DFT (PBEsol) predicts that AuCd-type NbPt (+1.6% uniaxial strain along [001]) has a calculated band gap Eg of 0.00 eV. In experiments on unstrained NbPt (phase not stated), the band gap is 0 eV (a metal, no gap). WC gives ordered Mg₀.₅Zn₀.₅Se in P3m1 (-2% uniaxial strain along [0001]) a calculated band gap Eg of 1.61 eV. TPSS predicts that In₂Ga₂AsSb₃ in Pmm2 (+1% biaxial strain in the (100) plane) has a calculated band gap Eg of 0.00 eV. HSE06 hybrid DFT gives PtAl₄Ge in P4/mmm a calculated band gap Eg of 0.00 eV.